{"formula": "rubidium hexafluorotitanate(IV)", "sg": "P6₃mc, #186", "xc": "r2SCAN meta-GGA", "m* of holes parallel to the (001) plane [m₀]": 28, "hole effective mass along [001] [m₀]": 38}
{"formula": "magnesium selenide", "sg": "R3m, #160", "xc": "r2SCAN+rVV10", "m* of holes parallel to the (001) plane [m₀]": 2.4, "hole effective mass along [001] [m₀]": 0.92}
{"formula": "K₂PdBrCl₃", "sg": "Amm2, #38", "xc": "r2SCAN+rVV10", "effective mass of holes in the a direction [m₀]": 1.5}
{"formula": "Cs₂Ag₂MnBr₆", "sg": "R3̄m, #166", "xc": "r2SCAN+U+rVV10", "m* of holes parallel to the (001) plane [m₀]": 1.0, "hole effective mass along [001] [m₀]": 3.5}
{"formula": "quartz-type boron arsenate", "xc": "r2SCAN meta-GGA", "m* of holes parallel to the (001) plane [m₀]": 9.4, "hole effective mass along [001] [m₀]": 3.6}
{"formula": "AgGaTeS", "sg": "I2₁2₁2₁, #24", "xc": "r2SCAN+rVV10", "effective mass of holes in the a direction [m₀]": 0.48, "hole effective mass along [001] [m₀]": 0.58, "b-axis hole mass m_h,b [m₀]": 2.9}
{"formula": "CuGaF₆", "sg": "C2/m, #12", "xc": "r2SCAN+rVV10", "b-axis hole mass m_h,b [m₀]": 9.9, "hole effective mass m_h* at 2° from [100] [m₀]": 30}
{"formula": "C₆H₈N₄O₄", "sg": "Cc, #9", "xc": "r2SCAN+rVV10", "m_h* at 9° from [101] [m₀]": 5.8, "m_h* at 22° from [101̄] [m₀]": 15}